Calculated properties

crystal	case	functional	remark	result
amorphous Ta2O5 between TiN(001) electrodes with 5.2 more O per nm²	O atom (bonded to 2 Ta at 1.83 to 2.02 Å with an angle of 139°; 4.0 Å into the amorphous Ta2O5 from the electrode's outer plane) in a stack	PBEsol ΔSCF on r2SCAN geometries	atoms' shifts narrowly missed their lab check; one small model of the interface; the oxide's binding energies are probably too high	O 1s core-electron binding energy (CEBE) from the Fermi level, with one-line calibration to experiment 530.78 eV
bare (0001)-oriented ruthenium surface	O atom (bonded to C) of intact adsorbed CO, adsorbate coverage of 0.99 per nm²	PBEsol ΔSCF on r2SCAN+rVV10 geometries	-	O 1s core-level binding energy (CLBE, Fermi-level reference, aligned to one measured peak) 531.75 eV
non-crystalline HfO2 carrying 6.7 OH per nm² of surface	surface O atom (bonded to Hf, and to Ta of the adsorbate; accepting an H bond from O; 0.1 Å below the adsorbate-free surface's top heavy atom) beside intact adsorbed TaCl5, adsorbate coverage of 0.84 per nm²	HSE06 ΔSCF on r2SCAN+rVV10 geometries	its lab check passed, but had no case like this; one small patch, and a learned potential made the glass; a bond of the surface opens	O 1s XPS binding energy referred to the vacuum level of the surface before adsorption and calibrated to a single measured peak 535.05 eV; ΔE_B(O 1s) relative to the substrate line 0.70 eV
hydroxyl-terminated α-Al2O3(0001) at a bridging OH coverage of 15.3 nm⁻²	surface O atom (bonded to 2 Al, and to B of the adsorbate; 0.1 Å above the adsorbate-free surface's top heavy atom; one of 2 alike) beside the adsorbed product of the step O-H* + O-BCl2* → (O)2BCl* + HCl (earlier: BCl3 binds at O-H and loses Cl as HCl), adsorbate coverage of 0.73 per nm²	HSE06 ΔSCF on r2SCAN+rVV10 geometries	its lab check passed, but had no case like this; the product may have lower forms	O 1s XPS binding energy referred to the vacuum level of the surface before adsorption and calibrated to a single measured peak 535.43 eV; ΔE_B(O 1s) relative to the substrate line 1.28 eV
silanol-terminated SiO2 (α-cristobalite, (101) face) with 4.9 single ≡Si–OH sites per nm²	O atom (in Cl2MoO; bonded to Mo) of the adsorbed product of the step O-MoOCl3* + H → O-MoOCl2* + HCl (earlier: MoOCl4 binds at O-H and loses Cl as HCl), adsorbate coverage of 0.61 per nm²	HSE06 ΔSCF on r2SCAN+rVV10 geometries	its lab check passed, but had no case like this; the product may have lower forms	O 1s XPS binding energy referred to the vacuum level of the surface before adsorption and calibrated to a single measured peak 537.44 eV; ΔE_B(O 1s) relative to the substrate line -0.51 eV
4H-SiC(0001):H (one H on every first-layer Si)	O atom (in ClMoO2; bonded to Mo; one of 2 alike) of the adsorbed product of the step Si-H* + MoO2Cl2 → Si-MoO2Cl* + HCl, adsorbate coverage of 1.02 per nm²	HSE06 ΔSCF on r2SCAN+rVV10 geometries	its lab check passed, but had no case like this; the product may have lower forms; less sure, as electrons probably drifted into a level that the hole pulls down	O 1s XPS binding energy referred to the vacuum level of the surface before adsorption and calibrated to a single measured peak 536.27 eV
bare (111)-oriented rhodium surface	O atom (in CO; bonded to C; one of 2 alike) of reacted dicobalt hexacarbonyl tert-butylacetylene (split into C10H10Co2O4 (on Rh) and 2 × CO (on Rh)), adsorbate coverage of 1.01 per nm²	PBEsol ΔSCF on r2SCAN+rVV10 geometries	its lab check passed, but had no case like this; other products may be lower	O 1s core-level binding energy (CLBE, Fermi-level reference, aligned to one measured peak) 530.41 eV
non-crystalline InGaZnO4 carrying 6.9 OH per nm² of surface	surface O atom (bonded to Zn and Ga, and to Si of the adsorbate; 0.5 Å below the adsorbate-free surface's top heavy atom) beside intact adsorbed Si(OEt)4, adsorbate coverage of 0.86 per nm²	PBEsol ΔSCF on r2SCAN+rVV10 geometries	its lab check passed, but had no case like this; one small patch, and a learned potential made the glass; the surface is metastable, as it has a lower form; partly dissociated, with a bond stretched by over 18%; a bond of the surface opens	O 1s XPS binding energy referred to the vacuum level of the surface before adsorption and calibrated to a single measured peak 535.75 eV; ΔE_B(O 1s) relative to the substrate line 1.11 eV
bare (111)-oriented copper surface	O atom (bonded to Mo) of intact adsorbed MoOCl4, adsorbate coverage of 1.14 per nm²	PBEsol ΔSCF on r2SCAN+rVV10 geometries	its lab check passed, but had no case like this; at best metastable, as a reacted form is lower; a charge-transfer final state, so the main line may lie higher	O 1s core-level binding energy (CLBE, Fermi-level reference, aligned to one measured peak) 531.05 eV
bare m-ZrO2(-111) surface	O atom (bonded to C; one of 3 alike) of intact adsorbed Mo(CO)6, adsorbate coverage of 0.75 per nm²	HSE06 ΔSCF on r2SCAN+rVV10 geometries	its lab check passed, but had no case like this	O 1s XPS binding energy referred to the vacuum level of the surface before adsorption and calibrated to a single measured peak 538.25 eV; ΔE_B(O 1s) relative to the substrate line 3.07 eV
clean Si(100)-p(2×2) surface with asymmetric dimers	O atom (bonded to H and C) of intact adsorbed hexafluoroacetylacetone (enol), adsorbate coverage of 0.85 per nm²	HSE06 ΔSCF on r2SCAN+rVV10 geometries	its lab check passed, but had no case like this	O 1s XPS binding energy referred to the vacuum level of the surface before adsorption and calibrated to a single measured peak 537.92 eV
monoclinic HfO2(010) between W(110) electrodes with 5.6 more O per nm²	O atom (bonded to 1 Al at 2.00 Å, 2 W at 2.12 to 2.33 Å and 1 Hf at 2.28 Å; bonded to the added Al; 1.8 Å into the monoclinic HfO2(010) from the electrode's outer plane) at Al on Hf's site (3.0 Å into the monoclinic HfO2(010) from the electrode's outer plane) in a stack	LAK ΔSCF on r2SCAN geometries	atoms' shifts narrowly missed their lab check; one small model of the interface; the oxide's binding energies are probably too high	O 1s core-electron binding energy (CEBE) from the Fermi level, with one-line calibration to experiment 530.45 eV